{"compound": "B4HfNb2", "space_group": "Immm", "system": "substitutional C impurity at the B site (CB) (9-fold site), 1 out of 20", "method": "r2SCAN meta-GGA", "substitution energy [eV]": 1.70}
{"compound": "AuCl2Cs4H", "space_group": "P2/m", "system": "substitutional I impurity at the Cl site (ICl) (site 1 of 2), 1 out of 8", "method": "optB86b-vdW", "remark": "doubtful: it includes the strain energy of another functional's geometry", "substitution energy [eV]": 0.63}
{"compound": "RuAl2", "space_group": "I4/mmm", "system": "Sb substituting for Al, 1 in 32", "method": "OFR2", "remark": "doubtful: it includes the strain energy of another functional's geometry", "substitution energy [eV]": 2.16}
{"compound": "La5SnTe4", "space_group": "I4/m", "system": "Lu substituting for La (next to 1 Sn and 5 Te), 1 in 15", "method": "r2SCAN meta-GGA", "substitution energy [eV]": 1.09}
{"compound": "delafossite CuO2Y", "space_group": "R-3m", "system": "substitutional Sc impurity at the Cu site (ScCu), 1 out of 7", "method": "PET-OMat-S (machine-learned potential)", "substitution energy [eV]": -1.57}
{"compound": "MgO3Zn2", "space_group": "Amm2", "system": "substitutional Cu impurity at the Zn site (CuZn) (site 3 of 4), 1 out of 8", "method": "r2SCAN meta-GGA", "remark": "doubtful: it includes the strain energy of another functional's geometry", "substitution energy [eV]": 2.03}
{"compound": "Ti4N2AsSb", "space_group": "P-6m2", "system": "Ge substituting for As, 1 in 4", "method": "DFT-LDA", "remark": "doubtful: it includes the strain energy of another functional's geometry", "substitution energy [eV]": 0.73}
{"compound": "rocksalt lead(II) selenide", "space_group": "Fm-3m", "system": "substitutional Mo impurity at the Pb site (MoPb), 1 out of 16", "method": "TM", "remark": "doubtful: it includes the strain energy of another functional's geometry", "substitution energy [eV]": 2.41}
{"compound": "HgO", "space_group": "P3221", "system": "Ir substituting for Hg, 1 in 12", "method": "MACE-MPA-0 (machine-learned potential)", "remark": "doubtful: it includes the strain energy of another functional's geometry", "substitution energy [eV]": 1.48}
{"compound": "Bi2Te3-type diindium tritelluride", "system": "substitutional Sb impurity at the In site (SbIn), 1 out of 14", "method": "HSE06+D3(BJ)", "substitution energy [eV]": 0.31}
{"compound": "zinc-blende GaP", "space_group": "F-43m", "system": "W substituting for Ga, 1 in 16", "method": "HSE06 hybrid DFT", "remark": "doubtful: it includes the strain energy of another functional's geometry", "substitution energy [eV]": 3.48}
{"compound": "Pb7Se4Te3", "space_group": "Cm", "system": "Cl substituting for Se (site 2 of 4), 1 in 12", "method": "r2SCAN meta-GGA", "remark": "doubtful: it includes the strain energy of another functional's geometry", "substitution energy [eV]": -0.08}
{"compound": "Cs2IrClBr5", "space_group": "I4mm", "system": "Fe substituting for Ir, 1 in 4", "method": "DFT (PBEsol)", "remark": "doubtful", "substitution energy [eV]": -0.40}
{"compound": "ordered GeS0.5Se0.5", "space_group": "P3m1", "system": "substitutional As impurity at the S site (AsS) (site 1 of 3), 1 out of 12", "method": "DFT-LDA", "remark": "doubtful: it includes the strain energy of another functional's geometry", "substitution energy [eV]": 0.87}
{"compound": "CrV2S4", "space_group": "P-1", "system": "Zr substituting for V, 1 in 8", "method": "MACE-MPA-0 (machine-learned potential)", "substitution energy [eV]": -1.20}
{"compound": "sodium yttrium diphosphate", "space_group": "P21", "system": "substitutional Li impurity at the Na site (LiNa), 1 out of 4", "method": "r2SCAN meta-GGA", "remark": "doubtful: it includes the strain energy of another functional's geometry", "substitution energy [eV]": 0.07}
{"compound": "AcO3Sc", "space_group": "Imma", "system": "substitutional Sr impurity at the Ac site (SrAc), 1 out of 8", "method": "PET-OMat-S (machine-learned potential)", "substitution energy [eV]": 2.41}
{"compound": "AlCu4In3Se8", "space_group": "P1", "system": "substitutional Sn impurity at the In site (SnIn) (site 3 of 3), 1 out of 6", "method": "r2SCAN meta-GGA", "remark": "doubtful", "substitution energy [eV]": 1.39}
{"compound": "BiInTe2", "space_group": "R3m", "system": "substitutional Hg impurity at the In site (HgIn), 1 out of 7", "method": "revTPSS", "remark": "doubtful: it includes the strain energy of another functional's geometry", "substitution energy [eV]": 0.35}
{"compound": "Ge3La2Zn6", "space_group": "P-62m", "system": "substitutional Ga impurity at the Zn site (GaZn) (7-fold site), 1 out of 18", "method": "BEEF-vdW", "remark": "doubtful: it includes the strain energy of another functional's geometry", "substitution energy [eV]": 0.38}
{"compound": "Cl6RbScTl2", "space_group": "R3", "system": "substitutional Ni impurity at the Tl site (NiTl) (site 1 of 2), 1 out of 6", "method": "r2SCAN meta-GGA", "substitution energy [eV]": 2.48}
{"compound": "dimagnesium titanate", "space_group": "Pbam", "system": "substitutional Bi impurity at the Ti site (BiTi), 1 out of 4", "method": "DFT (PBEsol)", "substitution energy [eV]": 7.45}
{"compound": "LaRh6Si3Sb", "space_group": "P-6m2", "system": "Ge substituting for Si, 1 in 9", "method": "r2SCAN meta-GGA", "substitution energy [eV]": 0.45}
{"compound": "Cu2Rb2S4Zr", "space_group": "P-1", "system": "substitutional Sr impurity at the Rb site (SrRb), 1 out of 6", "method": "DFT (PBEsol)", "substitution energy [eV]": -0.79}
{"compound": "Ag3AsO4", "space_group": "P-43n", "system": "Cu substituting for As, 1 in 4", "method": "r²SCAN+rVV10", "substitution energy [eV]": 5.39}
{"compound": "fcc cobalt metal", "system": "substitutional Sc atom (ScCo), 1 out of 27", "method": "r2SCAN meta-GGA", "substitution energy [eV]": 0.34}
{"compound": "AuZnGe", "space_group": "F-43m", "system": "Mg substituting for Zn, 1 in 8", "method": "HSE06 hybrid DFT", "substitution energy [eV]": -0.74}
{"compound": "layered hexagonal MgMoN2", "system": "substitutional Zr impurity at the Mo site (ZrMo), 1 out of 8", "method": "r²SCAN+D3(BJ)", "substitution energy [eV]": -0.13}
{"compound": "nevskite (bismuth monoselenide)", "system": "substitutional Ta impurity at the Bi site (TaBi) (site 1 of 3), 1 out of 18", "method": "SCAN+rVV10", "remark": "doubtful: it includes the strain energy of another functional's geometry", "substitution energy [eV]": 0.39}
{"compound": "D022 Pd3Ta", "space_group": "I4/mmm", "system": "substitutional Ir impurity at the Ta site (IrTa), 1 out of 9", "method": "r2SCAN meta-GGA", "substitution energy [eV]": 2.20}
{"compound": "PtIn2", "space_group": "Fm-3m", "system": "Cd substituting for In, 1 in 16", "method": "HSE06 hybrid DFT", "substitution energy [eV]": 0.36}
{"compound": "ScSe2", "system": "substitutional Y impurity at the Sc site (YSc) in a sheet, 1 out of 12", "method": "r²SCAN+D3(BJ)", "remark": "doubtful: it includes the strain energy of another functional's geometry", "substitution energy [eV]": -0.39}